Simulation summary

r²SCAN+U gives orthorhombic Zr2CeF11 [Ibam, no. 72] a volume per atom of 15.6 Å³ per atom.
r²SCAN gives Na6H5F [C2/m] a volume per atom of 13.4 Å³ per atom.